Simulation summary

| compound | space group | system | theory | remark | CBM depth below vacuum [eV] |
|---|---|---|---|---|---|
| Cs2BaCd2O4 | C2/m, #12 | (010) face, 4.0-Å-thick slab | DFT-PBEsol | - | 1.42 |
| ZnGePAs | Cc, #9 | (010) face, 7.8-Å-thick slab | DFT-HSE06 | - | 4.37 |
| Ca4BiTe2I | I4/mmm, #139 | (100) face, 9.5-Å-thick slab | DFT (LDA) | - | 3.17 |
| Tl2HgSnTe4 | I-42m, #121 | (100) face, 12.6-Å-thick slab | DFT-HSE06 | - | 4.38 |
| Pb2CdSSe2 | I4mm, #107 | (110) face, 11.9-Å-thick slab | WC | - | 4.05 |
| SnGeO4 | C2/m | (001) surface, 7.4 Å film | DFT (LDA) | - | 5.91 |
| Hf2ZrS4Se2 | - | vanadium incorporated on the zirconium sublattice in a sheet, on 1 of 4 sublattice sites | DFT-PBEsol | - | 5.73 |
| Cu2SnS3 | Cmc2_1, #36 | (110) face, 11.4-Å-thick slab | r2SCAN+D3(BJ) | - | 4.68 |
| VAlO3 | P2_1/m, #11 | (110) face, 10.4-Å-thick slab | SCAN+rVV10 | not the ground state | 4.03 |
| Sn2O3 | R-3 | sheet, 1 layer | DFT-HSE06 | - | 2.21 |
| CuCd2GaS4 | Cm, #8 | (010) face, 5.8-Å-thick slab | DFT (LDA) | - | 4.29 |
| Cs2OsO2F4 | C2/m, #12 | (010) face, 9.5-Å-thick slab | DFT-HSE06 | - | 3.50 |
| ordered GeS0.5Te0.5 | P2_1/m, #11 | (100) face, 5.8-Å-thick slab | DFT-r2SCAN | doubtful: the cell's symmetry or starting geometry may have kept it from a lower structure | 3.36 |
| SiSe2 | P-4m2, #115 | sheet, 1 ML | LDA+SOC | - | 4.01 |
| HfPtS4 | C2/m | sheet, 1 layer | MS-B86bl | - | 4.53 |
| ordered In0.2Al0.8N | I-4, #82 | (100) face, 7.1-Å-thick slab | DFT-r2SCAN | - | 5.08 |
| Ag2PbBr4 | C2/m | (110) surface, 12.7 Å film | HSE03 | - | 3.40 |
| La3PAs2 | Immm, #71 | (100) face, 8.6-Å-thick slab | DFT-r2SCAN | - | 3.07 |
| InGaS2Se | Cmc2_1, #36 | sheet, layer count 3 | DFT (LDA) | doubtful: the cell may not be fully relaxed | 5.04 |
| ordered Ba0.5Sr0.5Te | P4/mmm, #123 | (110) face, 13.6-Å-thick slab | DFT-PBEsol | - | 2.81 |
| Ag2MnCr2S6 | C2/m, #12 | (010) face, 10.2-Å-thick slab | r2SCAN+rVV10 | - | 4.91 |
| KAsSeO6 | P312, #149 | (11-20) face, 9.7-Å-thick slab | DFT-r2SCAN | - | 4.90 |
| Te2Se | P6_3mc, #186 | sheet, 1 ML | r2SCAN+D4 | doubtful | 4.93 |
| Bi2SSe2 | Pnma, #62 | (100) face, 11.5-Å-thick slab | DFT-PBEsol | - | 4.34 |